{"formula": "MgLaPd2Al", "sg": "P4/nmm", "case": "(100) surface, 10.7 Å film", "xc": "r²SCAN+rVV10", "workfunction [eV]": 3.5}
{"formula": "Bi2Te3", "case": "neutral V_Te defect (site 3 of 3) in a sheet, supercell size: 30 atoms", "xc": "GGA-PBEsol", "ionization energy [eV]": 4.8}
{"formula": "HfNb2VN4", "sg": "P3m1", "case": "neutral Nb vacancy (site 1 of 2), 32-atom cell, from the pure elements", "xc": "MACE-MPA-0 (machine-learned potential)", "defect formation enthalpy ΔHf [eV]": 2.1}
{"formula": "GaAl2N3", "sg": "P31m", "case": "(10-10) surface, 9.4 Å film", "xc": "SevenNet-l3i5 (machine-learned potential)", "surface energy [J/m²]": 1.9}